Simulation summary

With r²SCAN, we obtain for Sc₆RuGe₂ (101̄0) (No. 189) (6.2 Å film) a density of electronic states g(E) within roughly 0.2 eV on either side of the Fermi level of 0.779 states/eV per atom. Calculations on a (0001)-oriented film of HfTa₂Nb₂ (about 10 Å thick (on the ordered crystal's own axes), with Ti for the outermost Ta) with r²SCAN yield a density of electronic states g(E) within roughly 0.2 eV on either side of the Fermi level of 1.199 states/eV per atom, a near-E_F spin polarization of 10.75 % and a maximum site-projected spin moment of 1.343 Bohr magnetons.